Computed values

The Sn_Ga-Zn_Ga associate in IGZO (space group P2/m) (Ga and Zn ordered in rows, charge 0, atom: Zn with 5 O at 1.97 to 2.38 Å, part of the defect) was studied in r2SCAN ΔSCF (remark: such values missed their lab check, which had only other elements), where its core-level Zn 2p binding-energy shift (relative to the perfect crystal) equals -0.05 eV, its initial-state part of the Zn 2p shift (relative to the perfect crystal) equals -0.04 eV and its final-state (screening) part of the Zn 2p shift (relative to the perfect crystal) equals -0.01 eV. a bilayer of H-WSTe (S-W-Te from the bottom) on WSe2 in AbA AbA stacking (sites lettered from the bottom, anions in capitals, strained to a common lattice) was studied in optB86b-vdW (remark: not checked against measurements; sensitive to the choice of valence shells), where its energy relative to AbA BcB stacking equals 80.96 meV per unit cell and its interlayer spacing between the facing atomic planes equals 3.701 Å. A Moᵢ center in AsIn₄P₃ (space group P4̄3m) (ordered alloy, chemical potentials referenced to the elemental phases) was studied in rev-vdW-DF2 with HSE06 band edges (remark: a lower state may be missing; not checked against measurements), where its formation energy with Fermi level in mid gap equals 3.67 eV and its most stable charge with Fermi level in mid gap equals 2 e. the reaction Ru(acac)2* + H* → Ru(acac)* + Hacac* on Al-terminated RuAl(100) (Hacac: acetylacetone (enol), acac: acetylacetonate) was studied in rev-vdW-DF2 (remark: this method missed its lab check; only an estimate, as no saddle converged), where its activation barrier from the separately adsorbed reactants equals 2.32 eV. Within ωB97M-V//ωB97X-D3(BJ), the gas-phase dissociation AcOtBu⁺ → CH3C(O)OC(CH3)2⁺ + CH3 (parent molecule: tert-butyl acetate) (remark: not checked against measurements) is found to have a dissociation energy at 0 K of 0.43 eV. Within scalar-relativistic LDA, a pair of neutral Co and Ge atoms in vacuum (most stable electronic state found, E = 0 for the dissociated atoms) (remark: not checked against measurements) is found to have an interaction energy (1.2 Å apart) of 31.27 eV, an interaction energy (1.3 Å apart) of 17.46 eV, an interaction energy (1.4 Å apart) of 8.949 eV, an interaction energy (1.5 Å apart) of 3.641 eV, an interaction energy (1.6 Å apart) of 0.252 eV and an interaction energy (1.8 Å apart) of -3.146 eV. Within HSE06 on r2SCAN geometries, an O atom (bonded to 4 In; to 3 In without the defect; 2.98 Å from the defect) at an O vacancy holding one H (charge +1; as H on metal; the missing O was bonded to 1 In and 2 Ga; nearest metals Ga at 1.7 Å, In at 2.2 Å, Ga at 2.8 Å, In at 3.4 Å and Ga at 3.6 Å) in amorphous In-Ga oxide (In:Ga = 1:1) (remark: such values missed their lab check; a learned potential made the glass; includes a lasting rearrangement of the glass) is found to have a quadrupole coupling C_Q of ¹⁷O of -3.87 MHz. Within r2SCAN with semicore states, a Ga atom (bonded to 5 O at 1.83 to 2.08 Å) in a-InGaZnO (In:Ga:Zn = 1:3:2) (no defects, quench #3) (remark: such values missed their lab check; a learned potential made the glass) is found to have a quadrupole coupling C_Q of ⁷¹Ga of -26.5 MHz. The As_Si-C_Si associate in alpha-quartz silica (charge 0, spin 1/2, about C1 symmetry, nucleus: C with 4 O at 1.38 to 1.40 Å, part of the defect, 2.95 Å from the atom with the most spin) was studied in HSE06 (remark: this charge is never the stable one), where its principal ¹³C hyperfine value (smallest in size) equals -7.20 MHz, its principal ¹³C hyperfine value (middle in size) equals -12.7 MHz, its principal ¹³C hyperfine value (largest in size) equals -13.3 MHz and its core-polarization part of the isotropic ¹³C hyperfine coupling equals 0.45 MHz. the pre-reaction adduct for gas-phase formation of MoO(NH₂)F₃ and SiF(NH₂)₃ from MoOF₄ and Si(NH₂)₄ (singlet; second reactant: a molecular model of an amino group; surface modeled: silicon nitride) was studied in ωB97X-D3(BJ), where its entropy at 298 K and 1 bar relative to the separated reactants equals -153.2 J/(mol K) and its total Hirshfeld charge on the first reactant's atoms equals -0.15 e. Within LDA, wurtzite Al0.67Sc0.33N with Y on 8.33% of the cation sites ((0001) film at +2% biaxial strain, one quasi-random Al28Sc16Y4N48 cell) (remark: not checked against measurements) is found to have a longitudinal sound speed along c at open circuit of 7.85 km/s. a pair of neutral C and F atoms in vacuum (spin treatment: unrestricted, state: lowest found) was studied in scalar-relativistic r2SCAN, where its expectation value of S² (0.05 Å apart) equals 3.75, its expectation value of S² (0.07 Å apart) equals 0.76, its expectation value of S² (0.1 Å apart) equals 0.77, its expectation value of S² (0.125 Å apart) equals 0.77, its expectation value of S² (0.15 Å apart) equals 3.75 and its expectation value of S² (0.2 Å apart) equals 3.75. an interstitial Ru atom in a-SiC:H with 42% H (charge: 0, configurational average over supercells) was studied in HSE06 on r2SCAN geometries (remark: not checked against measurements; the glass is a bond-switching model; an electronic state is unsure), where its barrier to migrate 10 Å from its lowest site equals 3.70 eV. Within HSE06 on r2SCAN geometries, an In atom (neighbours O at 2.04, 2.06, 2.07 and 2.10 Å; H at 2.30 Å; nearest metal Zn at 3.21 Å; 2.3 Å from the defect) at interstitial H (charge 0; as H on metal; nearest metals Zn at 1.7 Å, In at 2.3 Å, Zn at 2.5 Å, Ga at 2.6 Å and Ga at 3.2 Å) in a-InGaZnO (In:Ga:Zn = 1:3:6) (remark: a learned potential made the glass; the structure isn't a minimum in HSE06; this method's Ga and In couplings were 30 to 70% too small in two measured radicals; the isotropic part lacks core polarization; this form is never the stable one in HSE06) is found to have an isotropic ¹¹⁵In hyperfine coupling of -204 MHz, a principal ¹¹⁵In hyperfine value (smallest in size) of -198 MHz, a principal ¹¹⁵In hyperfine value (middle in size) of -203 MHz and a principal ¹¹⁵In hyperfine value (largest in size) of -212 MHz. gaseous VO(OMe) (name: methoxooxovanadium) was studied in ωB97M-V without VV10//ωB97X-D3(BJ), where its dipole moment equals 3.06 D. polar orthorhombic (Pca21) ZrO2 with Ba on 6.25% of the cation sites and compensating vacancies on 3.12% of the O sites ((001) film at 0% biaxial strain, one quasi-random Zr30Ba2O62 cell, single domain, axis 1 the long one and 3 along the polarization as counted from fluorite) was studied in PBEsol (remark: not checked against measurements), where its elastic constant C11 equals 323 GPa, its elastic constant C22 equals 302 GPa, its elastic constant C33 equals 313 GPa, its elastic constant C23 equals 100 GPa, its elastic constant C13 equals 99 GPa and its elastic constant C12 equals 121 GPa. A Zn atom (bonded to 4 O; 3.45 Å from the defect) at an O vacancy (charge 0; the missing O was bonded to 1 In and 3 Zn; nearest metals Zn at 1.8 Å, Zn at 1.8 Å, Zn at 1.8 Å, In at 2.2 Å and Zn at 3.1 Å) in indium zinc oxide (amorphous, 1 In per 3 Zn) was studied in r²SCAN (remark: not checked against measurements; a learned potential made the glass; includes a lasting rearrangement of the glass; with the core hole its sign may differ), where its initial-state Zn 1s binding-energy shift (relative to its element's mean in the defect-free film) equals -0.42 eV and its initial-state Zn 1s binding-energy shift (relative to the same atom without the defect) equals -0.19 eV. Within ωB97X-D3(BJ), the gas-phase reaction Si(CH3)3(NHSi(CH3)3) + cyclo[NHSiH2NHSiH2] → Si(CH3)3(NHSiH2NHSiH2NHSi(CH3)3) (second reactant: a molecular model of a silazane ring of two Si; surface modeled: silicon nitride) is found to have a Si-N distance (broken bond, in the product) of 4.01 Å, a Si-N Mayer bond order (broken bond, in the product) of 0.02, a Si-N distance (shorter new bond in the product) of 1.72 Å, a Si-N Mayer bond order (shorter new bond in the product) of 1.10, a Si-N distance (longer new bond in the product) of 1.74 Å and a Si-N Mayer bond order (longer new bond in the product) of 1.04. Within PBE0-D3(BJ)//ωB97X-D3(BJ), the process TiF(OH)₃(g) + e⁻ → Ti(OH)₃(g) + F⁺(g) + 2e⁻ (remark: not checked against measurements) is found to have a thermochemical threshold energy at 0 K of 23.11 eV. C-for-Se substitution in a freestanding 1T-phase ZrSe₂ monolayer was studied in r2SCAN+rVV10 (remark: depends on the cell's size; a carrier spreads over the cell; a lower bound, as the guest's own compounds aren't counted; not checked against measurements), where its formation energy when neutral (Zr-rich, with C from graphite) equals 2.29 eV and its formation energy when neutral (Se-rich, with C from graphite) equals 4.53 eV. the gas-phase dissociative electron attachment e⁻ + WO2(NMe2)2 → WO2(NMe2)⁻ + NMe2 was studied in B2GP-PLYP-D3(BJ)//ωB97X-D3(BJ) (remark: not checked against measurements), where its thermochemical threshold energy at 0 K equals 2.31 eV. Within r2SCAN with semicore states, a Ga atom (bonded to 4 O at 1.78 to 1.92 Å) in amorphous In-Ga-Zn oxide (In:Ga:Zn = 1:1:4) (defect-free, quenched sample 3) (remark: such values missed their lab check; a learned potential made the glass) is found to have a quadrupole coupling C_Q of ⁷¹Ga of -25.2 MHz. Within r2SCAN+rVV10//rev-vdW-DF2, adsorbed CH₃CH(CH₃)NC(CH₃)N on Al/Co-terminated CoAl(110) (remark: the same calculation in rev-vdW-DF2 missed its lab check; the slab's lower magnetic state isn't used) is found to have a formation energy (against CH4(g), NH3(g) and H2(g)) of 3.78 eV. TiO₂ in the rutile structure ((111) film clamped to the lattice of SnO2, space group Cc, the ideal rutile cell's axes a ≤ b, single domain at 0 K and fixed strain) was studied in LDA (remark: the same calculation in r2SCAN+rVV10 missed its lab check; the cell is polar, so this may be a frozen ferroelectric's response; undoped rutile TiO2 comes out much too soft), where its lowest principal static permittivity equals 39.2, its middle principal static permittivity equals 98.7 and its highest principal static permittivity equals 193. Within RPBE ΔSCF on r2SCAN+rVV10 geometries, a surface Ru atom (bonded to 9 Ru, and to O of the adsorbate; 1.2 Å below the adsorbate-free surface's top heavy atom) beside intact adsorbed Si(OEt)4 on Ru(0001), with a quarter layer of O in hcp hollows (2×2) (coverage 0.99 per nm²) (remark: its lab check passed, but had no case like this) is found to have a core-level Ru 3d5/2 binding energy (from the Fermi level, calibrated to one measured line) of 279.61 eV and a core-level Ru 3d5/2 binding-energy shift (relative to the substrate's own line) of -0.39 eV. An O atom (bonded to C, and to 2 W of the surface) of intact adsorbed acetic acid on bare W(110) (coverage 0.88 per nm²) was studied in r2SCAN on r2SCAN+rVV10 geometries (remark: at best metastable, as a reacted form is lower), where its Bader charge of O (ground state) equals -1.16 e, its Bader charge of O (with the core hole, counting its charge) equals -0.76 e and its adsorbate's gain of Bader electrons with the core hole (which overstates the charge transfer) equals 0.58. The reaction B-C + H2 → B-H + H-C of one molecule with one B-C bond in a-SiBCN (8 at.% H, Si₂₈B₂₄N₅₄C₈H₁₀ supercell) (at the bond with the lowest TS energy found) was studied in rev-vdW-DF2 on r2SCAN+rVV10 geometries (remark: barely checked against measurements; the glass is a bond-switching model; this glass's gap and easiest reactions may be those of defects; probably about 0.2 eV too low, to judge by coupled cluster on molecules), where its activation barrier (from the molecule's lowest state beside the bond) equals 0.73 eV. a single Mo adatom on Si(100)-(2×1), with one Cl on each dimer atom (including any reaction with the surface) was studied in HSE06+D3(BJ)//r2SCAN+rVV10 (remark: the same calculation in r2SCAN+rVV10 missed its lab check; an atom lies within the surface; it reacts with the surface, and a lower structure may well be missing), where its binding energy against the free atom (positive if bound) equals 3.05 eV. Within r2SCAN on r2SCAN+rVV10 geometries, an F atom (in F3Si; bonded to Si, and to Mo of the surface; one of 2 alike) of reacted SiF4 (split into F3Si (on Mo) and F (on Mo)) on Mo(110) (clean surface) (coverage 0.89 × 10¹⁴ cm⁻²) (remark: other products may be lower) is found to have a Bader charge of F (ground state) of -0.86 e, a Bader charge of F (with the core hole, counting its charge) of -0.10 e and an adsorbate's gain of Bader electrons with the core hole (which overstates the charge transfer) of 0.53. Within RPBE//rev-vdW-DF2, the reaction (Cp)* → CHCHCHCHCH* on Si-terminated TaSi2(10-12) (remark: not checked against measurements) is found to have a reaction energy (each species adsorbed separately) of 0.13 eV. Within rev-vdW-DF2, the reaction Ru(acac)2* + H* → Ru(acac)* + Hacac* on Ru/Si-terminated CsCl-type RuSi(110) (Hacac: acetylacetone (enol), acac: acetylacetonate) (remark: this method missed its lab check; the surface itself rearranges; the barrier may be too low, as DFT didn't follow the whole path; DFT didn't follow the whole path) is found to have an activation barrier from the separately adsorbed reactants of 1.30 eV. The C_N-Va_N associate in w-aluminum nitride (charge -1, spin 1/2, about Cs symmetry, nucleus: Al with 3 N at 1.90 to 1.95 Å, with the most spin, mean of 2 alike) was studied in PBEsol on HSE06 geometries, where its quadrupole coupling eQVzz/h of ²⁷Al equals 5.87 MHz and its net spin on the atom (in its Voronoi cell) equals 0.160 electrons.